Simulation summary

Ag10Si4O13 in P-1, Sm on Ag's site, site 2i at 0.21 0.17 0.56, in equilibrium with the phases into which the crystal would decompose
functional: r²SCAN with HSE06 band edges
remark: further charges may be stable
defect formation energy ΔH_D,q (q = +2, E_F = E_V): -0.35 eV
defect formation energy ΔH_D,q (q = +1, E_F = E_V): 1.07 eV
defect formation energy ΔH_D,q (q = 0, E_F = E_V): 2.65 eV

tetragonal HgBeTe2 in I-42d, Te on the Hg site (TeHg)
functional: r²SCAN+rVV10 with HSE06 band edges
charge-state transition level (2−/−) referenced to the VBM: 1.42 eV
charge-state transition level (2−/−) under the CBM: 0.49 eV

hexagonal BN, O replacing N (ON)
functional: DD-RSH-CAM
remark: further charges may be stable; The perfect crystal gains by a distortion that a defect or a carrier set off in another calculation, so it is probably unstable at 0 K, and these numbers are for the undistorted form
charge-state transition level (0/+) referenced to the VBM: 5.14 eV
charge-state transition level (0/+) under the CBM: 0.95 eV
measured: BN (h-BN, P63/mmc): defect level below the conduction band = 0.6 eV (for O, donor, O on N site); BN (hexagonal, P63/mmc): defect level below the conduction band = 0.56 eV (for O, donor, O on N site, temperature-dependent resistivity)

monoclinic BaTi5O11 in P21/c, Ti self-interstitial (Ti_i)
functional: DFT-HSE06
charge-state transition level (3+/4+) referenced to the VBM: 3.25 eV
charge-state transition level (3+/4+) under the CBM: 1.11 eV
charge-state transition level (0/+) referenced to the VBM: 4.17 eV
charge-state transition level (0/+) under the CBM: 0.19 eV

orthorhombic V2O5 in Pnma
functional: r²SCAN+rVV10
E_exf per unit area: 25.0 meV/Å^2
E_exf: 63 meV/atom
monolayer IP: 9.11 eV
E_vac − E_CBM (monolayer): 6.61 eV

orthorhombic SrY2O4 in Cmcm, (130) surface plane, SrO-terminated, with 2 O beneath, from the bulk band edges
functional: DFT-r2SCAN
ionisation energy: 4.64 eV

Cu2CdGeTe2Se2 in C2, interstitial H
functional: DFT-HSE06
charge-state transition level (0/+) referenced to the VBM: 0.79 eV
charge-state transition level (0/+) under the CBM: 0.00 eV

cubic SrPdSi in P213, (100) surface plane, Si-terminated, with Sr beneath
functional: DFT-r2SCAN
work function Φ: 3.38 eV

orthorhombic Ag2SnSe3 in Imm2, Ag on the Sn site (AgSn), Δμ at the growth limit of lowest defect ΔH_f
functional: r²SCAN+rVV10 with HSE06 band edges
midgap formation energy: 1.51 eV

Pt2Mo-type MoNi2 in Immm, (110) surface, ending in MoNi2 over MoNi2
functional: DFT-r2SCAN
isotropic surface stress f (tensile positive): 2.9 N/m

tetragonal NiRh4Al3 in P4/mmm, (101) surface plane, terminated by half a layer of Rh, with 2 Al beneath and, on the other side, terminated by half a layer of Rh, with NiAl beneath
functional: DFT-r2SCAN
average surface energy: 2.65 J m-2
average of the principal surface stresses (mean of both faces, tension positive): 2.1 N/m

tetragonal Y3ScAg4 in P4/mmm, (001) surface plane, Y-terminated, with Ag, Y and Ag beneath and, on the other side, Ag-terminated, with Y and Ag beneath
functional: DFT-r2SCAN
average surface energy: 1.28 J m-2
average of the principal surface stresses (mean of both faces, tension positive): 0.9 N/m

SiSeS in C2/m, N on Se's site
functional: r²SCAN+rVV10 with HSE06 band edges
remark: further charges may be stable
charge-state transition level (−/0) referenced to the VBM: 1.41 eV
charge-state transition level (−/0) under the CBM: 1.73 eV

trigonal SrMg2N2 in P-3m1, missing Sr atom (VSr)
functional: DFT-HSE06
remark: further charges may be stable
charge-state transition level (2−/−) referenced to the VBM: 0.45 eV
charge-state transition level (2−/−) under the CBM: 2.46 eV

monoclinic C2H5NaO6P2Zn in P21/c, Cl replacing O (ClO), atomic position 4e: 0.38, 0.54, 0.08
functional: DFT-HSE06
charge-state transition level (−/+) referenced to the VBM: 4.03 eV
charge-state transition level (−/+) under the CBM: 2.55 eV

monoclinic LaYS3 in P21/m, (001) surface plane, La-terminated, with S beneath, from the bulk band edges
functional: DFT-r2SCAN
electron affinity (EA): 3.70 eV

L12 Ni3Ge, (100) surface plane, terminated by 2 Ni, with NiGe beneath
functional: DFT-r2SCAN
work function Φ: 4.88 eV

monoclinic Ca2Sb2S5 in P21/c, (10-1) surface plane, Ca-terminated, with S beneath
functional: r²SCAN+rVV10
surface energy per unit area: 0.54 J m-2

Al in Fm-3m, dilute Hf solute
functional: DFT-r2SCAN
remark: it replaces Al
E_sol relative to the pure solute element: -0.97 eV
enthalpy of solution at saturation: 0.79 eV
solute misfit volume: 7.4 Å³ per solute atom
maximum binding energy between the solute and a neighbouring vacancy: -0.24 eV

Ce2SiBr2 in R-3m
functional: r²SCAN+rVV10
theoretical single-layer band gap: 0.15 eV
theoretical lowest single-layer direct bandgap: 0.17 eV

tetragonal Fe3AlSi2 in P4/mmm, (100) surface plane, terminated by half a layer of AlSi2, with 3 Fe beneath
functional: DFT-r2SCAN
isotropic surface stress f (tensile positive): 2.5 N/m

InVO4 in Cmcm, Mg on In's site
functional: r²SCAN with HSE06 band edges
ZPL energy for electron capture by the 0 charge state: 3.80 eV
d_FC (electron capture, initial charge state 0): 0.81 eV
mean phonon energy ħω for electron capture at q = 0: 69 meV
lower bound on the electron–phonon coupling strength (Huang–Rhys S) for electron capture at defect charge 0: 11.7
classical activation energy for non-radiative electron capture by a centre of charge 0: 2.75 eV
vertical emission energy for radiative electron capture by the 0 state: 2.99 eV

fergusonite LuNbO4, (110) surface plane, LuO-terminated, with O beneath
functional: DFT-r2SCAN
isotropic surface stress f (tensile positive): 1.4 N/m

monoclinic KGdGeS4 in P21, (10-1) surface plane, Gd-terminated, with S beneath
functional: r²SCAN+rVV10
surface energy per unit area: 0.48 J m-2

ZnPdF6 in R-3, (01-12) surface, ending in F over 2 F, from the bulk band edges
functional: DFT-HSE06
ionisation energy: 11.03 eV

rhombohedral GaAlF6 in R-3, F self-interstitial (F_i)
functional: r²SCAN with HSE06 band edges
ZPL energy for electron capture by the 0 charge state: 4.70 eV
d_FC (electron capture, initial charge state 0): 3.09 eV
vertical emission energy for radiative electron capture by the 0 state: 1.61 eV
emission FWHM at room temperature for electron capture in charge state 0: 1.05 eV

hexagonal WMoSe4 in P-6m2, missing Mo atom (VMo), Δμ at the growth limit of lowest defect ΔH_f
functional: r²SCAN+rVV10 with HSE06 band edges
defect formation energy ΔH_D,q (q = +2, E_F = E_V): 4.03 eV
defect formation energy ΔH_D,q (q = +1, E_F = E_V): 3.64 eV
defect formation energy ΔH_D,q (q = 0, E_F = E_V): 3.62 eV
defect formation energy ΔH_D,q (q = -1, E_F = E_V): 4.00 eV
defect formation energy ΔH_D,q (q = -2, E_F = E_V): 4.96 eV
defect formation energy ΔH_D,q (q = -3, E_F = E_V): 6.38 eV

CdAl4As4Se in R3m, self-trapped hole
functional: DFT-r2SCAN
remark: no self-trapped carrier was found
polaron self-trapping energy: 0.00 eV

tetragonal Cr3GaN in P-4m2, pair of Cr_Ga and Ga_Cr antisite defects, charge: 0
functional: DFT-r2SCAN
ΔE for site exchange of a nearby atom pair: 2.32 eV

beta-Ga2O3 in C2/m, Ca on Ga's site next to interstitial Ga
functional: DFT-HSE06
charge-state transition level (0/2+) referenced to the VBM: 3.99 eV
charge-state transition level (0/2+) under the CBM: 0.19 eV

monoclinic CaEuI4 in P2/m
functional: r²SCAN+rVV10
theoretical energy gap: 1.03 eV

triclinic Hf3ZrO8 in P-1, Nb replacing Hf (NbHf), 2i position, fractional coordinates 0.22, 0.21, 0.98
functional: r²SCAN with HSE06 band edges
remark: further charges may be stable
zero-phonon line for hole capture in charge state 0: 3.68 eV
relaxation energy E_rel (hole capture, initial charge 0): 0.81 eV
average phonon energy ⟨ħω⟩ for hole trapping at a defect of charge 0: 79 meV
lower bound on the Huang–Rhys factor S for hole capture in charge state 0: 10.2
E_em (radiative h⁺ capture, initial charge 0): 2.87 eV
FWHM at room temperature of the luminescence from hole capture by a centre of charge 0: 0.62 eV